Simulation summary

compound	symmetry	system	method	result	experimental value
Mg5InAl	P4/mmm	-	GGA-PBEsol	lowest zone-center optical phonon frequency (negative if imaginary) 95.94 cm^-1; ρph(300 K) in the ab plane 9.796 μΩ·cm; phonon-limited resistivity along the c axis at 300 K 8.743 μΩ·cm; total EPC strength λ 0.365; electron mean free path (EMFP) at 300 K 13.75 nm	-
ZnAgAl2	P4/mmm	-	PET-OMat-S (machine-learned potential)	lowest zone-center optical phonon frequency (negative if imaginary) 48.46 cm^-1	-
chalcopyrite CuAlS2	I-42d	+3% uniaxial strain along [001], other dimensions held	r²SCAN	lowest zone-center optical phonon frequency (negative if imaginary) 83.06 cm^-1; average electronic part of the relative permittivity 5.979; isotropically averaged refractive index n(λ → ∞) 2.445; birefringence (ne − no) 0.009	unstrained CuAlS2 (chalcopyrite, I-42d): refractive index = 2.4
MgGeO3	P21/m	-	HSE06+D3	lowest zone-center optical phonon frequency (negative if imaginary) 88.99 cm^-1	-
Zr2V3Al	R-3m	-	GGA-PBEsol	lowest zone-center optical phonon frequency (negative if imaginary) 69.03 cm^-1	-
Ba2PtH4	I4/mmm	-	GGA-PBEsol	lowest zone-center optical phonon frequency (negative if imaginary) 61.37 cm^-1	-
HgZn4Te5	I-4m2	-	HSE	lowest zone-center optical phonon frequency (negative if imaginary) 27.79 cm^-1	-
HfNbMo3	R3m	-	GGA-PBEsol	lowest zone-center optical phonon frequency (negative if imaginary) 157.1 cm^-1; ρph(300 K) in the ab plane 9.724 μΩ·cm; phonon-limited resistivity along the c axis at 300 K 11.53 μΩ·cm; total EPC strength λ 0.352; electron mean free path (EMFP) at 300 K 9.275 nm	-
Cs2AgCl	Cmcm	-	r²SCAN	lowest zone-center optical phonon frequency (negative if imaginary) 16.23 cm^-1	-
HfSi5C6	R3	(0001) in-plane biaxial strain of +1.5%	GGA-PBEsol	lowest zone-center optical phonon frequency (negative if imaginary) 118.2 cm^-1; average electronic part of the relative permittivity 8.815; isotropically averaged refractive index n(λ → ∞) 2.969; birefringence (ne − no) 0.084	-
Cr7Ge	Pm-3	-	r²SCAN	lowest zone-center optical phonon frequency (negative if imaginary) 163.2 cm^-1	-
Zr5Co	P4/mmm	-	HSE	lowest zone-center optical phonon frequency (negative if imaginary) 65.08 cm^-1	-